First-principles data

short-circuited W(110)/Hf0.5Zr0.5O2(001)/W(110) capacitor with a polar Pca2_1 film, 8 cation planes, ordered cation sublattice, film's in-plane lattice imposed on bcc W, abrupt monodomain model, top interface with La on all outermost cation sites and a deficit of 1/2 O per such site, P (from cubic fluorite) pointing toward the bottom interface by r2SCAN+rVV10 (remark: not checked against measurements) => internal electric field along the film normal (positive along the polarization) -1.9 MV/cm